{"compound": "Be2B2O5", "space_group": "C2/c", "method": "r2SCAN", "ΔH_f [eV atom⁻¹]": -2.7}
{"compound": "(100) Zn(OH)F surface", "space_group": "Pnma, orthorhombic", "method": "r2SCAN", "E_vac − E_VBM [eV]": 6.3}
{"compound": "KGaSe2", "space_group": "I-4m2", "system": "(114) surface", "method": "r2SCAN+rVV10", "E_surf [J m⁻²]": 0.4}
{"compound": "Dy15Mg2I15Cl32", "space_group": "P1, triclinic", "method": "HSE06", "remark": "4f levels left out", "calculated electronic band gap [eV]": 2.9}